crystal, method, remark, oxygen coverage [ML]
oxygen adlayer formed by exposing Mo(110) to 1000 langmuirs of O2 at 250 K, kinetic Monte Carlo on PET-MAD (a learned potential), -, 0.81
oxygen adlayer formed by exposing Pt(111) to 300 langmuirs of O2 at 250 K, kinetic Monte Carlo on PET-MAD (a learned potential), -, 0.68
oxygen adlayer formed by exposing Ir(111) to 1000 langmuirs of O2 at 350 K, kinetic Monte Carlo on r²SCAN (our DFT code), -, 0.56
oxygen adlayer formed by exposing Ru(0001) to 1.5 langmuirs of O2 at 200 K, kinetic Monte Carlo on r²SCAN (our DFT code), -, 0.055
oxygen adsorbed on a single atomic layer of ruthenium on rhenium (0001) after a dose of 1000 langmuir of O2 at 350 kelvin, kinetic Monte Carlo on PET-MAD (a learned potential), -, 0.91
oxygen adlayer formed by exposing Rh(111) to 5 langmuirs of O2 at 300 K, kinetic Monte Carlo on the mean of r²SCAN and BEEF-vdW, -, 0.33
"oxygen on Ti(0001), after 10 L of O2 at 450 K", kinetic Monte Carlo on the mean of r²SCAN and BEEF-vdW, -, 0.49
oxygen adlayer formed by exposing Re(0001) to 1000 langmuirs of O2 at 350 K, kinetic Monte Carlo on the mean of r²SCAN and BEEF-vdW, a saddle wasn't confirmed, 0.76
"oxygen on Pd(111), after 30 L of O2 at 400 K", kinetic Monte Carlo on PET-MAD (a learned potential), -, 0.62
oxygen adlayer formed by exposing W(110) to 10 langmuirs of O2 at 450 K, kinetic Monte Carlo on PET-MAD (a learned potential), -, 0.72
oxygen adsorbed on a single atomic layer of platinum on ruthenium (0001) after a dose of 1 langmuir of O2 at 350 kelvin, kinetic Monte Carlo on PET-MAD (a learned potential), -, 0.28
oxygen adlayer formed by exposing V(110) to 1000 langmuirs of O2 at 250 K, kinetic Monte Carlo on r²SCAN (VASP), -, 1